DFT results

| compound | space group | system | functional | remark | density of states within about 0.2 eV of the Fermi energy [states/eV per atom] |
|---|---|---|---|---|---|
| YInBi2(110) surface | P4/mmm | 8.8 Å film | r2SCAN | doubtful | 0.458 |
| TaRuCoZn(110) surface | F-43m | 16.9 Å film | r2SCAN+rVV10 | - | 0.415 |